1. cubic indium(I) selenide (Pn3̄m, no. 224): DFT (r2SCAN) density 3.322 g/cm³, mean distance to the nearest neighbour 2.926 Å, lattice constant a 6.757 Å, mean distance from the In site to its 2 nearest neighbours 2.926 Å; vs experiment: In2Se (phase not stated): density = 6.17 g/cm³
2. tetragonal Hf₂OsPdP₂ (P4̄m2, no. 115): DFT (r2SCAN) density 11.12 g/cm³, mean distance to the nearest neighbour 2.547 Å, lattice constant a 4.212 Å, lattice constant c 6.026 Å, mean distance from the Os site to its 8 nearest neighbours 2.565 Å
3. Ba2PdLi3Ga4 (P-4m2): DFT (r2SCAN) density 4.862 g/cm³, mean distance to the nearest neighbour 2.784 Å, lattice constant a 4.504 Å, lattice constant c 11.46 Å, mean distance from the Li site to its first shell of neighbours 2.702 Å
4. HfZrV2N4 (P3m1): rev-vdW-DF2 density 7.015 g/cm³, mean distance to the nearest neighbour 2.030 Å, lattice constant a 3.126 Å, lattice constant c 11.96 Å, mean distance from the V site to its 3 nearest neighbours 1.926 Å
5. monoclinic IrPd₅ (C2/m, no. 12): DFT (PBEsol) density 13.87 g/cm³, mean distance to the nearest neighbour 2.710 Å, lattice constant a 8.614 Å, lattice constant b 3.873 Å, lattice constant c 5.472 Å, β of the conventional cell 108.1 °
6. monoclinic PtCu (C2, no. 5): DFT (PBEsol) density 16.05 g/cm³, mean distance to the nearest neighbour 2.621 Å, lattice constant a 9.273 Å, lattice constant b 5.354 Å, lattice constant c 4.575 Å, β of the conventional cell 109.6 °; vs experiment: PtCu (hongshiite, R-3m): density = 15.63 g/cm³
7. LaPt2Ga2 (P4/nmm): DFT (r2SCAN) density 11.37 g/cm³, mean distance to the nearest neighbour 2.677 Å, lattice constant a 4.358 Å, lattice constant c 10.28 Å, mean distance from the Ga site to its first shell of neighbours 2.544 Å
8. orthorhombic SrCa₃Ir₂Ag₂N₂ (Pmna, no. 53): DFT (r2SCAN) density 6.932 g/cm³, mean distance to the nearest neighbour 2.410 Å, lattice constant a 7.537 Å, lattice constant b 7.277 Å, lattice constant c 7.302 Å
9. monoclinic Ga₃Al₂N₄Sb (Cm, no. 8): DFT (r2SCAN) density 5.451 g/cm³, mean distance to the nearest neighbour 2.022 Å, lattice constant a 11.30 Å, lattice constant b 3.310 Å, lattice constant c 8.308 Å, β of the conventional cell 120.2 °
10. rhombohedral NiCu₂Sn₄ (R3̄m, no. 166): DFT (r2SCAN) density 8.052 g/cm³, mean distance to the nearest neighbour 2.582 Å, lattice constant a 4.208 Å, lattice constant c 26.66 Å, mean distance from the Ni site to its 8 nearest neighbours 2.617 Å
11. monoclinic ZnSiPSb (Cc, no. 9): DFT (PBEsol) density 4.540 g/cm³, mean distance to the nearest neighbour 2.366 Å, lattice constant a 8.064 Å, lattice constant b 8.066 Å, lattice constant c 6.772 Å, β of the conventional cell 125.2 °
12. AgLiCdSiS4 (I-4): DFT (r2SCAN) density 3.735 g/cm³, mean distance to the nearest neighbour 2.274 Å, lattice constant a 5.514 Å, lattice constant c 11.22 Å, mean distance from the Li site to its 4 nearest neighbours 2.408 Å
13. tetragonal Co₂Ag₂Cu₃ (I4mm, no. 107): DFT (r2SCAN) density 9.451 g/cm³, mean distance to the nearest neighbour 2.570 Å, lattice constant a 2.664 Å, lattice constant c 25.95 Å, mean distance from the Ag site to its 12 nearest neighbours 2.725 Å
14. rhombohedral MgAlInSiO₆ (R3, no. 146): hybrid DFT (HSE06) density 5.031 g/cm³, mean distance to the nearest neighbour 1.857 Å, lattice constant a 4.911 Å, lattice constant c 13.76 Å, mean distance from the Si site to its 6 nearest neighbours 1.804 Å
15. triclinic Li₂HgSiS₃Se (P1, no. 1): hybrid DFT (HSE06) density 3.991 g/cm³, mean distance to the nearest neighbour 2.280 Å
16. tetragonal Ta₄VW₅ (P4/mmm, no. 123): DFT (r2SCAN) density 17.23 g/cm³, mean distance to the nearest neighbour 2.758 Å, lattice constant a 3.199 Å, lattice constant c 15.96 Å, mean distance from the V site to its 8 nearest neighbours 2.706 Å
17. rhombohedral Sn₅Ge₂Pb₃ (R3m, no. 160): DFT (r2SCAN) density 6.490 g/cm³, mean distance to the nearest neighbour 2.790 Å, lattice constant a 4.601 Å, lattice constant c 56.95 Å, mean distance from the Pb site to its 4 nearest neighbours 2.887 Å
18. hexagonal Sc₆GaSi (P6̄m2, no. 187): DFT (r2SCAN) density 3.726 g/cm³, mean distance to the nearest neighbour 2.983 Å, lattice constant a 6.209 Å, lattice constant c 4.906 Å, mean distance from the Sc site to its 12 nearest neighbours 3.079 Å
19. cubic Ir₃Ga (Fm3̄m, no. 225): DFT (r2SCAN) density 18.35 g/cm³, mean distance to the nearest neighbour 2.668 Å, lattice constant a 6.162 Å, mean distance from the Ir site to its 8 nearest neighbours 2.668 Å
20. trigonal TaNbHf₂Se₆Te₂ (P3m1, no. 156): r²SCAN+rVV10 density 7.555 g/cm³, mean distance to the nearest neighbour 2.666 Å, lattice constant a 3.672 Å, lattice constant c 51.20 Å, mean distance from the Hf site to its 6 nearest neighbours 2.653 Å
21. In5BAlN7 (R3m): DFT (r2SCAN) density 7.635 g/cm³, mean distance to the nearest neighbour 2.196 Å, lattice constant a 3.139 Å, lattice constant c 54.30 Å, mean distance from the B site to its 6 nearest neighbours 2.043 Å
22. YHfPt6 (Cmmm), Cmmm order: DFT (r2SCAN) density 18.00 g/cm³, mean distance to the nearest neighbour 2.823 Å, lattice constant a 5.721 Å, lattice constant b 17.14 Å, lattice constant c 8.116 Å
23. Mg2AuCu3 (R-3m): DFT (r2SCAN) density 7.955 g/cm³, mean distance to the nearest neighbour 2.632 Å, lattice constant a 4.929 Å, lattice constant c 12.98 Å, mean distance from the Au site to its 6 nearest neighbours 2.590 Å
24. Ca3YNP2 (Immm): DFT (r2SCAN) density 3.036 g/cm³, mean distance to the nearest neighbour 2.535 Å, lattice constant a 4.564 Å, lattice constant b 4.596 Å, lattice constant c 14.87 Å, mean distance from the Y site to its 2 nearest neighbours 2.298 Å
25. monoclinic LaSc₆InN₈ (C2/m, no. 12): DFT (r2SCAN) density 5.229 g/cm³, mean distance to the nearest neighbour 2.228 Å, lattice constant a 10.40 Å, lattice constant b 4.693 Å, lattice constant c 9.219 Å, β of the conventional cell 116.2 °
26. monoclinic Pb₃CdBi (P2₁/m, no. 11): DFT (PBEsol) density 10.84 g/cm³, mean distance to the nearest neighbour 3.220 Å, lattice constant a 4.903 Å, lattice constant b 4.663 Å, lattice constant c 12.79 Å, β of the conventional cell 98.59 °
27. trigonal Hf₂SnS₆ (P3̄m1, no. 164): r²SCAN+rVV10 density 5.476 g/cm³, mean distance to the nearest neighbour 2.548 Å, lattice constant a 3.636 Å, lattice constant c 17.70 Å, mean distance from the Hf site to its 6 nearest neighbours 2.540 Å
28. tetragonal Cs₂HfF₄I₂ (I4/mmm, no. 139): DFT (PBEsol) density 4.344 g/cm³, mean distance to the nearest neighbour 2.394 Å, lattice constant a 5.776 Å, lattice constant c 17.74 Å, mean distance from the I site to its first shell of neighbours 2.897 Å
29. zinc-blende AlAs (F-43m), -2% biaxial strain in the (001) plane: DFT (PBEsol) density 3.769 g/cm³, mean distance to the nearest neighbour 2.444 Å, shortest distance from As to its first shell of neighbours 2.444 Å, longest distance from As to its first shell of neighbours 2.444 Å, strain normal to the (001) plane 1.975 %; vs experiment: unstrained AlAs (F-43m): density = 3.73 g/cm³ (300 K)
30. tetragonal CaTeSe₂ (P4mm, no. 99): DFT (PBEsol) density 5.099 g/cm³, mean distance to the nearest neighbour 2.844 Å, lattice constant a 5.226 Å, lattice constant c 3.883 Å, mean distance from the Ca site to its 8 nearest neighbours 3.256 Å
31. tetragonal RhCo₃Ni₂Cu₆ (I4/mmm, no. 139): DFT (PBEsol) density 9.617 g/cm³, mean distance to the nearest neighbour 2.485 Å, lattice constant a 3.515 Å, lattice constant c 21.76 Å, mean distance from the Cu site to its first shell of neighbours 2.625 Å
32. monoclinic Ta₂P₃ (C2/m, no. 12): DFT (r2SCAN) density 8.572 g/cm³, mean distance to the nearest neighbour 2.445 Å, lattice constant a 13.20 Å, lattice constant b 3.397 Å, lattice constant c 9.553 Å, β of the conventional cell 124.6 °